Formula; Symmetry; Case; Functional; Remark; Refractive index; Birefringence; experimental value
AgInTe2; I-42d; on the r2SCAN+rVV10 structure; r2SCAN with spin-orbit coupling; by independent particles and with the shift to HSE06's gap, at long wavelengths; 3.04; 0.00508; refractive index 3.4 (chalcopyrite)
monoclinic Mo3Al2O12; -; -; RPBE; of the electrons alone, at long wavelengths; 1.75; 0.0230; -